Simulation summary

rock-salt ScN, (100) surface
functional: r2SCAN
E_vac − E_VBM: 3.7 eV